1. orthorhombic AlAsO$_3$ (Pnma): r²SCAN+rVV10 shear modulus 112 GPa, Young's modulus 278 GPa
2. rhombohedral ordered Zr$_{0.75}$Ti$_{0.25}$N (R-3m): GGA-PBEsol shear modulus 167 GPa, Young's modulus 415 GPa
3. AgIn2AsTe2 (I-4m2): r²SCAN+rVV10 shear modulus 17 GPa, Young's modulus 45 GPa
4. TiNi6Cu (P4/mmm): r²SCAN shear modulus 93 GPa, Young's modulus 244 GPa
5. hexagonal Sc$_{10}$Ge$_3$Te$_3$ (P-62m): r²SCAN shear modulus 50 GPa, Young's modulus 125 GPa
6. NaCl-type LaS: r²SCAN shear modulus 42 GPa, Young's modulus 107 GPa
7. Sc7P3 (P63mc): r²SCAN+rVV10 shear modulus 50 GPa, Young's modulus 126 GPa
8. orthorhombic SrCu$_2$GeSe$_4$ (Ama2): r²SCAN+rVV10 shear modulus 26 GPa, Young's modulus 67 GPa
9. orthorhombic ordered Sr$_{0.75}$Ca$_{0.25}$O (Cmmm): r²SCAN shear modulus 63 GPa, Young's modulus 156 GPa
10. orthorhombic BaCdO$_2$ (Pnma): r²SCAN+rVV10 shear modulus 42 GPa, Young's modulus 111 GPa
11. orthorhombic CsTlPb (Imma): r²SCAN shear modulus 12 GPa, Young's modulus 31 GPa
12. rhombohedral PbSnSe$_2$ (R-3m): r²SCAN+rVV10 shear modulus 32 GPa, Young's modulus 80 GPa
13. tetragonal SmScSi (I4/mmm): r²SCAN shear modulus 51 GPa, Young's modulus 125 GPa
14. AgCuGa2Te2S2 (C2): r²SCAN+rVV10 shear modulus 23 GPa, Young's modulus 61 GPa
15. tetragonal LiVAs (P4/nmm): GGA-PBEsol shear modulus 38 GPa, Young's modulus 96 GPa
16. MgZnTeS (P3m1): r²SCAN+rVV10 shear modulus 21 GPa, Young's modulus 55 GPa
17. cubic Mg$_2$IrIn (F-43m): r²SCAN shear modulus 27.7 GPa, Young's modulus 76.7 GPa
18. KScMo2O8 (P-3m1): r²SCAN shear modulus 20 GPa, Young's modulus 51 GPa
19. monoclinic Cu$_6$Zn$_3$Sn$_3$Se$_4$S$_8$ (Cm): r²SCAN shear modulus 30 GPa, Young's modulus 79 GPa
20. orthorhombic ScRu$_4$Ga$_3$ (Pmmm): r²SCAN shear modulus 93 GPa, Young's modulus 242 GPa
21. Y2GeI2 (R-3m): r²SCAN+D4 shear modulus 15 GPa, Young's modulus 38 GPa
22. triclinic ordered Hf$_{0.25}$Zr$_{0.75}$O$_2$ (P1): r²SCAN shear modulus 109 GPa, Young's modulus 280 GPa
23. triclinic La$_4$MgTi$_3$O$_{12}$ (P-1): r²SCAN shear modulus 75 GPa, Young's modulus 195 GPa
24. monoclinic Ba$_4$SI$_3$ (P2/c): r²SCAN+rVV10 shear modulus 14 GPa, Young's modulus 37 GPa